First-principles data

rhombohedral SrSiH (R-3m) was studied in DFT-r2SCAN, where its ξ_0 (clean limit, r2SCAN) equals 1657 nm, its London magnetic penetration depth of the defect-free crystal from r2SCAN equals 112 nm, its λ⟨ω²⟩ (r2SCAN) equals 624 meV² and its Allen–Dynes logarithmic average frequency equals 24.9 meV.